Computed values

- substitutional tin (Sn_In) with additional hydrogen near the a-Al2O3/a-In3GaZn2O8 heterointerface, 2.4 Å into the amorphous In3GaZn2O8 from interface 1: r²SCAN (remark: one site in one model; not checked against measurements) ΔE_pass relative to H2 molecules, E_F at mid-gap of a-In3GaZn2O8 (negative = exothermic) -1.50 eV
- gaseous Ti(MeCp)I3, name: triiodo(methylcyclopentadienyl)titanium: binary-encounter-Bethe (BEB) theory on Hartree-Fock orbitals with an ωB97M-V threshold (remark: not checked against measurements; Hartree-Fock's electronic state may differ from DFT's) total electron-impact ionization cross section at 70 eV 31.0 Å², total electron-impact ionization cross section at 100 eV 29.2 Å², total electron-impact ionization cross section at 200 eV 22.2 Å², total electron-impact ionization cross section at 500 eV 12.6 Å², total electron-impact ionization cross section at 1000 eV 7.56 Å²
- Ti3AlC2 MAX phase, r2SCAN structure: LAK + Boltzmann transport with a constant mean free path (remark: the same calculation in r2SCAN missed its lab check; so anisotropic that a polycrystal's value can lie far from the mean) ordinary Hall coefficient for B ∥ a and ω_cτ ≪ 1 at 295 K (R_H < 0 for electrons) 2.93 ×10⁻¹⁰ m³/C, ordinary Hall coefficient R_0 in the low-field limit (T = 295 K, H ∥ c, negative for electrons) 2.72 ×10⁻¹⁰ m³/C, ordinary Hall effect (OHE) coefficient averaged over orientations at 295 K (weak field, negative for electrons) 2.86 ×10⁻¹⁰ m³/C
- Cu2O(100) with 5.6×10¹⁴ cm⁻² bridging OH (copper native oxide model), reaction RuCpEt(CO)2 → Ru(C5H5)Et(CO)* + CO (RuCpEt(CO)2 = dicarbonyl(cyclopentadienyl)(ethyl)ruthenium), 1.43 nm² cell, gas at 10 Pa: transition-state theory on rev-vdW-DF2//r2SCAN+rVV10 (remark: this method missed its lab check on sticking probabilities; a lower path may exist; with estimated vibrations) common logarithm of the net per-site reaction rate in s⁻¹ at 150 °C, competition from other reactions ignored -15.7, common logarithm of the net per-site reaction rate in s⁻¹ at 250 °C, competition from other reactions ignored -13.1, common logarithm of the net per-site reaction rate in s⁻¹ at 350 °C, competition from other reactions ignored -11.2, common logarithm of the net per-site reaction rate in s⁻¹ at 450 °C, competition from other reactions ignored -9.9